Computed values

[DFT-PBEsol] rhombohedral Zr₃O (R32), structure optimized with r2SCAN: ballistic conductance per unit area across the (0001) plane = 0.262 ×10¹⁵ S/m², ballistic conductance per unit area across the (10-10) plane = 0.163 ×10¹⁵ S/m², ballistic conductance per unit area across the (11-20) plane = 0.162 ×10¹⁵ S/m², ballistic conductance per unit area across the (10-11) plane = 0.166 ×10¹⁵ S/m²